compound; symmetry; system; functional; result
MoPt2; Immm; (110) surface, 6.8 Å film; r2SCAN; "mean distance to the nearest neighbour 2.677 Å; distance between the film's outermost nuclei 4.528 Å; shortest distance between two atoms 2.651 Å"
1T-silicon ditelluride; No. 164; Re substituting for Si, site fraction 1/9; r²SCAN+rVV10; substitution energy 0.04 eV
CdHgSSe; No. 156; -; PET-OMAD-S (machine-learned potential); energy of formation -0.39 eV/atom
BaCo4Rh4Sn8Sr3; No. 107; -; r2SCAN; "density of states within about 0.4 eV of the Fermi level 0.742 states/eV per atom; energy of mixing from BaRhCoSn2 and SrRhCoSn2 in the P4/nmm structure 1.759 meV/atom"